Simulation summary

r2SCAN predicts that a pair of Al_Si and Si_Al antisite defects in topaz (Al₂F₂O₄Si) (charge: 0) has an energy to exchange two nearby atoms of 1.78 eV.

r2SCAN gives a pair of Cu_Sb and Sb_Cu antisite defects in bytízite (Cu₃SbSe₃) (charge: 0) (remark: ends as another defect, in which an exchanged atom lies far from the site that it was given) an energy to exchange two nearby atoms of 0.88 eV.

r2SCAN gives Ge and Te on each other's sites in Ge(TeO3)2 [P21/c] (charge: 0) an energy to exchange two nearby atoms of 3.67 eV.

r2SCAN predicts that a pair of Mg_Sr and Sr_Mg antisite defects in AuMg₂Sr [Cmcm, No. 63] (charge: 0) has an energy to exchange two nearby atoms of 1.42 eV.

r2SCAN+rVV10 gives a pair of Cd_Zn and Zn_Cd antisite defects in CdTe₂Zn [P4̄m2, No. 115] (charge: 0) an energy to exchange two nearby atoms of -0.05 eV.

r2SCAN gives a pair of Al_F and F_Al antisite defects in rhombohedral AlF₃ (charge: 0) (remark: ends as another defect, in which an exchanged atom lies far from the site that it was given) an energy to exchange two nearby atoms of 8.05 eV.

r2SCAN predicts that a pair of Fe_Sr and Sr_Fe antisite defects in As₂Fe₂Sr [I4/mmm, No. 139] (charge: 0) (remark: ends as another defect, in which an exchanged atom lies far from the site that it was given) has an energy to exchange two nearby atoms of 4.41 eV.

r2SCAN predicts that Si and Y on each other's sites in X2-Y2SiO5 [C2/c] (charge: 0) has an energy to exchange two nearby atoms of 4.61 eV.

r2SCAN gives a pair of Cu_Ti and Ti_Cu antisite defects in CuO₁₂P₃TiZn [R3c, No. 161] (charge: 0) an energy to exchange two nearby atoms of 0.15 eV.

r2SCAN gives a pair of Si_Zn and Zn_Si antisite defects in melilite-type Ca₂O₇Si₂Zn (charge: 0) an energy to exchange two nearby atoms of 1.54 eV.

r2SCAN predicts that a pair of Co_Si and Si_Co antisite defects in Co₂Hf₃Si₃ [Cmcm, No. 63] (charge: 0) has an energy to exchange two nearby atoms of 1.98 eV.

r2SCAN predicts that a pair of Ba_Ge and Ge_Ba antisite defects in BaGe₄O₉ [P321, No. 150] (charge: 0) (remark: ends as another defect, in which an exchanged atom lies far from the site that it was given) has an energy to exchange two nearby atoms of 7.31 eV.

r2SCAN predicts that a pair of Ru_Si and Si_Ru antisite defects in Ru₄Si₁₂Y₃ [Cmce, No. 64] (charge: 0) has an energy to exchange two nearby atoms of 2.64 eV.

r2SCAN predicts that a pair of Pd_Ti and Ti_Pd antisite defects in Pd₅Ti₃ [P4/mmm, No. 123] (charge: 0) has an energy to exchange two nearby atoms of 0.74 eV.

r2SCAN predicts that In and Pt on each other's sites in Pt5InSi [P4/mmm] (charge: 0) has an energy to exchange two nearby atoms of 1.81 eV.

r2SCAN gives Co and V on each other's sites in NiCo4VS8 [R3m] (charge: 0) an energy to exchange two nearby atoms of 0.10 eV.

r2SCAN predicts that Nb and Zn on each other's sites in NbZn16 [Cmcm] (charge: 0) has an energy to exchange two nearby atoms of 2.41 eV.

r2SCAN+rVV10 gives a pair of Cd_Hg and Hg_Cd antisite defects in CdHgS₂ [P4̄m2, No. 115] (charge: 0) an energy to exchange two nearby atoms of -0.01 eV.

r2SCAN gives a pair of Si_Ti and Ti_Si antisite defects in F₆O₉Si₂TiY₄ [Cmcm, No. 63] (charge: 0) an energy to exchange two nearby atoms of 1.15 eV.

r2SCAN predicts that a pair of Sc_Sn and Sn_Sc antisite defects in O₂Sc₂Sn [I4/mmm, No. 139] (charge: 0) has an energy to exchange two nearby atoms of 5.82 eV.

r2SCAN+rVV10 gives S and Se on each other's sites in MoSeS [P-6m2] (charge: 0) an energy to exchange two nearby atoms of -0.13 eV.

r2SCAN+rVV10 gives a pair of Ag_As and As_Ag antisite defects in AgAsBa [P6₃/mmc, No. 194] (charge: 0) an energy to exchange two nearby atoms of 2.19 eV.

r2SCAN predicts that a pair of In_Rh and Rh_In antisite defects in In₅NdRh [P4/mmm, No. 123] (charge: 0) has an energy to exchange two nearby atoms of 2.50 eV.

r2SCAN predicts that a pair of Ga_Zn and Zn_Ga antisite defects in spinel Ga₂O₄Zn (charge: 0) has an energy to exchange two nearby atoms of 0.61 eV.

r2SCAN+rVV10 gives a pair of Bi_In and In_Bi antisite defects in BiInS [C2/m, No. 12] (charge: 0) (remark: ends as another defect, in which an exchanged atom lies far from the site that it was given) an energy to exchange two nearby atoms of 1.35 eV.

r2SCAN gives a pair of Al_Cr and Cr_Al antisite defects in AlCCr₂ MAX phase [P6₃/mmc, No. 194] (charge: 0) an energy to exchange two nearby atoms of 1.60 eV.

r2SCAN predicts that a pair of Mo_Te and Te_Mo antisite defects in Chevrel-phase Mo₃Te₄ (charge: 0) (remark: ends as another defect, in which an exchanged atom lies far from the site that it was given) has an energy to exchange two nearby atoms of 4.86 eV.

r2SCAN gives a pair of Ba_Sr and Sr_Ba antisite defects in Ba₃Nb₂O₉Sr [P6₃/m, No. 176] (charge: 0) an energy to exchange two nearby atoms of 0.81 eV.

r2SCAN predicts that a pair of Ni_Pd and Pd_Ni antisite defects in Ni₇PdSi₈ [P1̄, No. 2] (charge: 0) has an energy to exchange two nearby atoms of -0.02 eV.

r2SCAN gives a pair of Co_W and W_Co antisite defects in Co₇W [P6̄m2, No. 187] (charge: 0) an energy to exchange two nearby atoms of -1.21 eV.

r2SCAN gives a pair of Si_Zn and Zn_Si antisite defects in chalcopyrite P₂SiZn [I4̄2d, No. 122] (charge: 0) an energy to exchange two nearby atoms of 1.35 eV.

r2SCAN gives a pair of Sr_Y and Y_Sr antisite defects in O₆RhSr₃Y [R3̄c, No. 167] (charge: 0) an energy to exchange two nearby atoms of 1.46 eV.